First-principles data

| Formula | Space group | System | Method | Result |
|---|---|---|---|---|
| LiTeF6 | Fm-3m | - | DFT-r2SCAN | average DOS within approximately ±0.2 eV of the Fermi level 0.437 states/eV per atom |
| BaNa2Mg | Fm-3m | - | vdW-DF3-opt2 | average DOS within approximately ±0.2 eV of the Fermi level 0.960 states/eV per atom; Fermi-surface average of vF 3.508 10⁵ m/s |
| YRu2Ge2 | I4/mmm, No. 139 | - | LAK | average DOS within approximately ±0.2 eV of the Fermi level 0.476 states/eV per atom |
| PtNi5 | P4/mmm | on the lattice of CoNi5 | DFT (LDA) | average DOS within approximately ±0.2 eV of the Fermi level 1.629 states/eV per atom; spin polarization around the Fermi energy -69.89 %; largest on-site spin moment 0.624 Bohr magnetons |